Calculated properties

Calculations on N_O–Sr_Zr in monoclinic ZrO2 with PBE0 yield a pairing energy (N_O•••• + Sr_Zr′ -> (N_O–Sr_Zr)•••, isolated defects minus complex) of 2.57 eV, a pairing energy (N_O•••• + Sr_Zr′′ -> (N_O–Sr_Zr)••, isolated defects minus complex) of 2.38 eV, a pairing energy (N_O• + Sr_Zr′′ -> (N_O–Sr_Zr)′, isolated defects minus complex) of 0.98 eV and a pairing energy (N_O′ + Sr_Zr′′ -> (N_O–Sr_Zr)′′′, isolated defects minus complex) of -0.67 eV. Calculations on N on O's site next to N on O's site in rhombohedral LaAlO3 in R-3c with HSE06 yield a pairing energy (N_O× + N_O••• -> (N_O–N_O)•••, isolated defects minus complex) of 3.58 eV, a pairing energy (N_O× + N_O• -> (N_O–N_O)•, isolated defects minus complex) of 2.28 eV and a pairing energy (N_O′ + N_O′ -> (N_O–N_O)′′, isolated defects minus complex) of -0.20 eV. Calculations on F_O–F_O in zircon-type ZrSiO4 with HSE06 (remark: the host may rearrange around F_O(-1)) yield a pairing energy (Fermi level at the host's own trapped electron's level, isolated defects minus complex) of -0.47 eV. With HSE06, we obtain for As_C–Ge_C in C in Fd-3m (remark: As_C–Ge_C(-1) is lower with its parts further apart) a pairing energy (Fermi energy at the conduction band edge, isolated defects minus complex) of -1.65 eV. With HSE06, we obtain for In_Si–Sn_Si in diamond cubic Si a pairing energy (Fermi energy at the valence band edge, isolated defects minus complex) of 0.11 eV, a pairing energy (Fermi energy at mid-gap, isolated defects minus complex) of -0.12 eV, a pairing energy (Fermi energy at the conduction band edge, isolated defects minus complex) of -0.12 eV and a pairing energy (neutral defects, isolated defects minus complex) of 0.11 eV. Calculations on Al_Ge–P_Ge in α-quartz GeO2 with HSE06 (remark: the host may rearrange around P_Ge(-1)) yield a pairing energy (Fermi energy at the conduction band edge, isolated defects minus complex) of 0.67 eV. Calculations on Be_B–C_As in cubic BAs with HSE06 yield a pairing energy (Be_B′ + C_As′ + 2 h⁺ -> (Be_B–C_As)×, isolated defects minus complex) of 0.46 eV. With HSE06, we obtain for H_i–H_i in 2H-MoS2 a pairing energy (Fermi energy at the valence band edge, isolated defects minus complex) of 0.38 eV. Calculations on Nb_Hf–O_i in baddeleyite-type HfO2 with r2SCAN (remark: Nb_Hf–O_i(+1) is lower with its parts further apart) yield a pairing energy (Nb_Hf• + O_i× -> (Nb_Hf–O_i)•, isolated defects minus complex) of -0.12 eV. With HSE06, we obtain for Si_Al–Vac_O in θ-Al2O3 in C2/m (remark: some electrons of Si_Al–v_O(-4) may be the host's own; Si_Al–v_O(-4) may not be converged) a pairing energy (Si_Al′ + Vac_O′ + 2 e⁻ -> (Si_Al–Vac_O)′′′′, isolated defects minus complex) of 1.47 eV. Calculations on Al_Si–Al_Si in quartz (SiO2) in P3221 with r2SCAN yield a pairing energy (Al_Si× + Al_Si× -> (Al_Si–Al_Si)×, isolated defects minus complex) of 0.10 eV. Calculations on a vacancy of Ge next to a vacancy of Ge in diamond-cubic Ge in Fd-3m with HSE06 yield a pairing energy (Vac_Ge′ + Vac_Ge′ -> (Vac_Ge–Vac_Ge)′′, isolated defects minus complex) of 1.45 eV, a pairing energy (Vac_Ge′′ + Vac_Ge′ -> (Vac_Ge–Vac_Ge)′′′, isolated defects minus complex) of 1.33 eV and a pairing energy (Vac_Ge′′ + Vac_Ge′′ -> (Vac_Ge–Vac_Ge)′′′′, isolated defects minus complex) of 1.01 eV. Calculations on Hf on Ga's site next to a vacancy of O in beta-Ga2O3 in C2/m with PBE0 yield a pairing energy (Hf_Ga• + Vac_O× -> (Hf_Ga–Vac_O)•, isolated defects minus complex) of -0.56 eV. Calculations on C on N's site next to a vacancy of N in h-BN in P63/mmc with r2SCAN (remark: C_N–v_N(0) is lower with its parts further apart) yield a pairing energy (C_N′ + Vac_N• -> (C_N–Vac_N)×, isolated defects minus complex) of 1.53 eV. Calculations on C_N–O_N in sinoite (Si2N2O) with HSE06 (remark: some electrons of O_N(-3) may be the host's own) yield a pairing energy (Fermi energy at the conduction band edge, isolated defects minus complex) of -1.16 eV.